| Formula | Case | Functional | Remark | Result |
|---|---|---|---|---|
| amorphous HfO2 with 6.7 OH per nm² | C atom (bonded to 3 H and Si; one of 3 alike) of intact adsorbed SiMe3Cl, coverage 0.84 per nm² | PBEsol ΔSCF on r2SCAN+rVV10 geometries | not checked against measurements; one small patch, and a learned potential made the glass | shift of the carbon 1s binding energy from that of carbon bonded to 3 H and one Si in trimethylsilyl chloride vapour -1.02 eV |
| Mo(110) with one threefold-site O atom per two top-layer Mo atoms (2×1 periodicity) | C atom (in CH3; bonded to 3 H, and to 3 Mo of the surface) of reacted InMe3 (split into CH3In (on Mo) and 2 × CH3 (on Mo)), coverage 0.89 per nm² | r2SCAN ΔSCF on r2SCAN+rVV10 geometries | not checked against measurements; other products may be lower | C 1s CLS (ref.: C bonded to 3 H and In in InMe3 gas, WF of adsorbate-free surface added) -0.29 eV; initial-state part of the C 1s shift (relative to C bonded to 3 H and In in gaseous InMe3, after adding the adsorbate-free surface's work function) 2.38 eV; final-state (screening) part of the C 1s shift (relative to C bonded to 3 H and In in gaseous InMe3, after adding the adsorbate-free surface's work function) -2.67 eV |
| bare α-Al2O3 (0001) substrate | C atom (bonded to H, 2 C and Ru; one of 10 alike) of intact adsorbed RuCp2, coverage 0.73 per nm² | r2SCAN ΔSCF on r2SCAN+rVV10 geometries | not checked against measurements | core-level C 1s binding-energy shift (relative to C bonded to H, 2 C and Ru in gaseous RuCp2) 0.26 eV; initial-state part of the C 1s shift (relative to C bonded to H, 2 C and Ru in gaseous RuCp2) 1.00 eV; final-state (screening) part of the C 1s shift (relative to C bonded to H, 2 C and Ru in gaseous RuCp2) -0.74 eV |
| p(2×2) asymmetric-dimer reconstruction of clean Si(100) | C atom (bonded to 3 H and Si; one of 3 alike) of intact adsorbed SiMe3(NMe2), coverage 0.85 per nm² | PBEsol ΔSCF on r2SCAN+rVV10 geometries | not checked against measurements | XPS chemical shift of C 1s with respect to C bonded to 3 H and one Si in gaseous (dimethylamino)trimethylsilane -0.12 eV |
| α-cristobalite SiO2 (101) with silanol number αOH = 4.9 nm⁻² (single silanols) | C atom (bonded to 3 H and Al; one of 2 alike) of intact adsorbed AlMe2F, coverage 0.61 per nm² | HSE06 ΔSCF on r2SCAN+rVV10 geometries | not checked against measurements | core-level C 1s binding-energy shift (relative to C bonded to 3 H and Al in gaseous AlMe2F) -1.16 eV |
| Ru(0001) (clean surface) | C atom (in C12H13Ru; bonded to H, 2 C and Ru; C-C 1.44 to 1.52 Å, C-Ru 2.19 Å) of reacted (benzene)(1,3-cyclohexadiene)ruthenium (split into C12H13Ru (on Ru) and H (on Ru)), coverage 0.99 per nm² | r2SCAN ΔSCF on r2SCAN+rVV10 geometries | not checked against measurements; other products may be lower | core-level C 1s binding-energy shift (relative to C bonded to H, 2 C and Ru in gaseous Ru(C6H6)(chd), 1.43, 1.52 and 2.16 Å from its heavy neighbours, after adding the adsorbate-free surface's work function) -0.32 eV; initial-state part of the C 1s shift (relative to C bonded to H, 2 C and Ru in gaseous Ru(C6H6)(chd), 1.43, 1.52 and 2.16 Å from its heavy neighbours, after adding the adsorbate-free surface's work function) 1.91 eV; final-state (screening) part of the C 1s shift (relative to C bonded to H, 2 C and Ru in gaseous Ru(C6H6)(chd), 1.43, 1.52 and 2.16 Å from its heavy neighbours, after adding the adsorbate-free surface's work function) -2.23 eV |
| cubic diamond (carbon) | N at a substitutional site, charge -1, atom: C with 1 N at 1.44 Å and 3 C at 1.52 to 1.56 Å, 1.4 Å from the defect | HSE06 ΔSCF on r2SCAN geometries | such values missed their lab check | C 1s binding energy shift with respect to the pristine bulk 0.04 eV |
| SiO2 on polar 4H-SiC surfaces | C atom (bonded to 1 H at 1.08 Å and 3 Si at 1.86 to 1.87 Å; bonded to the added H; 3.9 Å into the 4H-SiC from the interface at the Si face (0001) of 4H-SiC) at a Si vacancy with added 4 H (charge 0; 3.2 Å into the 4H-SiC from the interface at the Si face (0001) of 4H-SiC) in a stack | HSE06 ΔSCF | atoms' shifts narrowly missed their lab check; one small model of the interface | C 1s binding energy shift with respect to the average in the interior of defect-free 4H-SiC -0.01 eV |